{"compound": "a-SiO2 (4.1 OH/nm²)", "system": "C atom (in a molecule with no bond to the surface; bonded to 2 H and 2 C; one of 2 alike) of intact adsorbed 3-hexyne, coverage 0.69 × 10¹⁴ cm⁻²", "method": "HSE06 ΔSCF on r²SCAN+rVV10 geometries", "remark": "its lab check passed, but had no case like this; one small patch, and a learned potential made the glass; the surface is metastable, as it has a lower form", "core-level C 1s binding energy (from the vacuum level of the adsorbate-free surface, calibrated to one measured line) [eV]": 291.16}
{"compound": "bare (110) face of tungsten", "system": "reaction Hf(OiPr)4 → Hf(OiPr)3* + OiPr* (Hf(OiPr)4 = tetraisopropoxohafnium) at a full inhibitor layer of acetic acid (bound by AcOH → C2H3O2* + ½ H2; 7.4 per nm²), less one molecule per cell,, surface cell area 1.48 nm²", "method": "r²SCAN+rVV10", "remark": "the inhibitors move aside, over an unknown barrier", "Bader charge of the reacting W atom at the transition state [e]": 0.05, "Bader charge of the reacting Hf atom at the transition state [e]": 2.64, "Bader charge of the reacting O atom at the transition state [e]": -1.18}
{"compound": "an adlayer of NO on Si-terminated TaSi2(10-12)", "system": "1.53 nm² cell", "method": "rev-vdW-DF2", "remark": "the surface itself rearranges; at best metastable in rev-vdW-DF2; lies above a mixture of thinner and denser layers in rev-vdW-DF2", "work function (8.5 per nm²) [eV]": 6.11, "mean Bader charge per adsorbate (8.5 per nm²) [e]": -1.31}
{"compound": "amorphous In-Ga oxide (In:Ga = 3:1)", "system": "In atom (bonded to 4 O; to 5 O without the defect; 2.17 Å from the defect) at an O vacancy holding one H (charge -1; as H on metal; the missing O was bonded to 4 In; nearest metals Ga at 1.6 Å, In at 2.2 Å, In at 2.3 Å, In at 2.6 Å and In at 3.7 Å)", "method": "r²SCAN", "remark": "such values missed their lab check, which had only other elements; a learned potential made the glass; it may ionize in a larger cell; metals trap two of the electrons, and in HSE06 such forms are almost never as stable as charge +1", "quadrupole coupling C_Q of ¹¹⁵In [MHz]": 327, "field-gradient asymmetry η": 0.24}
{"compound": "gas-phase dissociative ionization e⁻ + Zr(OMe)3(SMe) → Zr(OMe)3⁺ + SMe + 2 e⁻", "method": "r²SCAN-D4//ωB97X-D3(BJ)", "remark": "not checked against measurements", "thermochemical threshold energy at 0 K [eV]": 9.41}
{"compound": "the gas-phase silylation Al(CH3CH(CH3)O)(CH3)2 + SiH4 → Al(CH3CH(CH3)O)(SiH3)(CH3) + CH4", "method": "transition-state theory with Eckart tunneling on CCSD(T)//ωB97X-D3(BJ)", "remark": "not checked against measurements", "log10 of the rate constant in cm³ molecule⁻¹ s⁻¹ (100 °C, high-pressure limit)": -35.5, "log10 of the rate constant in cm³ molecule⁻¹ s⁻¹ (200 °C, high-pressure limit)": -31.0, "log10 of the rate constant in cm³ molecule⁻¹ s⁻¹ (300 °C, high-pressure limit)": -27.9, "log10 of the rate constant in cm³ molecule⁻¹ s⁻¹ (400 °C, high-pressure limit)": -25.8}
{"compound": "dissociative ionization of gas-phase SiH3(OAc) by electron impact to give SiH2(OAc)⁺ + H + 2e⁻", "method": "PBE0-D3(BJ)//ωB97X-D3(BJ)", "remark": "not checked against measurements", "thermochemical threshold energy at 0 K [eV]": 9.82}
{"compound": "GaInZnO4", "space_group": "R3m", "system": "P-for-In substitution, ordered structure, charge state +2, phonon-carrier scattering neglected, defect concentration 1×10²⁰ cm⁻³, directionally averaged", "method": "r²SCAN + T-matrix and Boltzmann transport", "remark": "this method missed its lab check on dopants that give free carriers; the real, disordered material conducts heat much less well", "lattice thermal conductivity at 300 K (with only the defect's mass change) [W/(m K)]": 23.2}